{"formula": "Si–N bond-breaking reaction between HF₂⁻ and a cluster mimicking silicon nitride (Si(NH₂)F₂-NHSiH₃) under aqueous conditions", "case": "extra explicit waters: 3, etchant: 1 M, mechanism: associative", "xc": "DLPNO-CCSD(T)/CBS//B3LYP-D4 plus ωB97M-V/SMD solvation", "remark": "this method missed its lab check; the change with temperature is unreliable; ωB97M-V's Si-N barriers are far below those from measured etch rates", "log10 k (Eyring, per bond, k in s⁻¹, 80 °C, 1 M etchant)": 6.0}
{"formula": "aqueous cleavage of the Si-O bond of Si(OSi(OH)3)2F-OSi(OH)3 (a cluster model of SiO2) by H3PO4", "case": "extra explicit waters: 3, etchant: 1 M, mechanism: associative", "xc": "r2SCAN-D4/SMD//B3LYP-D4", "remark": "this method missed its lab check; the change with temperature is unreliable", "log10 k (Eyring, per bond, k in s⁻¹, 80 °C, 1 M etchant)": 2.3, "log10 k (Eyring, per bond, k in s⁻¹, 160 °C, 1 M etchant)": 2.0}
{"formula": "aqueous Si-N bond rupture in the Si(OSiH₃)₂(NH₂)-NHSiH₃ cluster model of Si oxynitride with HF₂⁻ as the etching species", "case": "extra explicit waters: 3, etchant: 1 M, mechanism: associative", "xc": "ωB97M-V/C-PCM//B3LYP-D4", "remark": "this method missed its lab check; the change with temperature is unreliable; probably overstates the barrier, as another protonated group would leave first; ωB97M-V's Si-N barriers are far below those from measured etch rates", "log10 k (Eyring, per bond, k in s⁻¹, 80 °C, 1 M etchant)": 2.9}
{"formula": "the aqueous oxidation of the Si-Si bond of Si(BH3⁻)(SiH3)(OH)-SiH3 (a cluster model of silicon with boron) by HO2⁻", "case": "3 further explicit waters, etchant at 1 mol/L, multistep oxidation", "xc": "ωB97M-V/C-PCM//B3LYP-D4", "remark": "this method missed its lab check; the change with temperature is unreliable; continuum solvation is poor at so high a charge", "log10 k (Eyring, per bond, k in s⁻¹, 80 °C, 1 M etchant)": 3.1}
{"formula": "aqueous oxidation of the Si-Si bond of SiF-Si at a corner of a ten-atom cage cut from silicon and capped with H, as on a (111) face (a cluster model of silicon) by HO2⁻", "case": "1 M etchant, +3 explicit H2O, multi-step oxidation", "xc": "r2SCAN-D4/SMD//B3LYP-D4", "remark": "this method missed its lab check; the change with temperature is unreliable", "log10 k (Eyring, per bond, k in s⁻¹, 80 °C, 1 M etchant)": 3.7}
{"formula": "aqueous cleavage of the Si-H bond of Si(OSiH3)3-H (a cluster model of silicon's native oxide) by HF with HCl", "case": "reactants plus 3 explicit H2O, preformed etchant complex conc. 1 M, associative mechanism", "xc": "ωB97M-V/C-PCM//B3LYP-D4", "remark": "this method missed its lab check; the change with temperature is unreliable", "log10 of the pseudo-first-order Eyring rate constant per bond in s⁻¹ at 80 °C and 1 mol/L preassociated etchant": -2.4}
{"formula": "Si-O bond breaking by NH₃(aq) in SiO₂ modeled as a Si(OH)F₂-OSiH₃ cluster", "case": "extra explicit waters: 3, etchant: 1 M, mechanism: associative", "xc": "ωB97M-V/C-PCM//B3LYP-D4", "remark": "this method missed its lab check; the change with temperature is unreliable", "log10 k (Eyring, per bond, k in s⁻¹, 80 °C, 1 M etchant)": 0.1}
{"formula": "aqueous cleavage of the As-O bond of As(OH)2-OAs(OH)2 (a cluster model of the native oxide of a III-V compound of As) by acid hydrolysis with H3O⁺", "case": "extra explicit waters: 3, etchant: 1 M, mechanism: associative", "xc": "r2SCAN-D4/SMD//B3LYP-D4", "remark": "this method missed its lab check; the change with temperature is unreliable; probably too high, as the hydronium must stay beside the bond", "log10 k (Eyring, per bond, k in s⁻¹, 80 °C, 1 M etchant)": 2.7, "log10 k (Eyring, per bond, k in s⁻¹, 160 °C, 1 M etchant)": 2.9}
{"formula": "OH⁻-mediated Ga–As bond scission in the GaAs model cluster Ga(OH)₂(H₂O)-AsH₂ in water", "case": "no further explicit waters, etchant at 1 mol/L, hydrolysis", "xc": "r2SCAN-D4/SMD//B3LYP-D4", "remark": "this method missed its lab check; the change with temperature is unreliable; the metal has fewer neighbors than in many solids, so may react far more easily than its film; the metal may hold too few waters; with so few waters the separated reactants lie too high, so the etchant seems too reactive; ωB97M-V's barriers on metals are below measured ones", "log10 k (Eyring, per bond, k in s⁻¹, 80 °C, 1 M etchant)": -0.4}
{"formula": "aqueous acid attack by H₃O⁺ on cluster-modeled SiGe (GeH₂(SiH₃)-OH) with hydrolytic Ge-O bond rupture", "case": "extra explicit waters: 3, etchant: 1 M, mechanism: associative", "xc": "LC-ωPBE-D3(BJ)/SMD//B3LYP-D4", "remark": "this method missed its lab check; the change with temperature is unreliable", "log10 k (Eyring, per bond, k in s⁻¹, 80 °C, 1 M etchant)": 6.5, "log10 k (Eyring, per bond, k in s⁻¹, 160 °C, 1 M etchant)": 6.0}
{"formula": "rupture by the aqueous OH⁻ anion of the silicon-silicon bond in the Si(OSiH₃)₂(SiH₃)-SiH₃ cluster used to model silicon covered by its native oxide", "case": "extra explicit waters: 3, etchant: 1 M, mechanism: associative", "xc": "ωB97M-V/C-PCM//B3LYP-D4", "remark": "this method missed its lab check; the change with temperature is unreliable; rough, as its top isn't a saddle", "log10 k (Eyring, per bond, k in s⁻¹, 80 °C, 1 M etchant)": 5.0}
{"formula": "the aqueous cleavage of the Si-H bond of Si(GeH3)3-H (a cluster model of SiGe) by OH⁻", "case": "3 further explicit waters, etchant at 1 mol/L, associative path", "xc": "r2SCAN-D4/SMD//B3LYP-D4", "remark": "this method missed its lab check; the change with temperature is unreliable", "log10 k (Eyring, per bond, k in s⁻¹, 80 °C, 1 M etchant)": 0.2}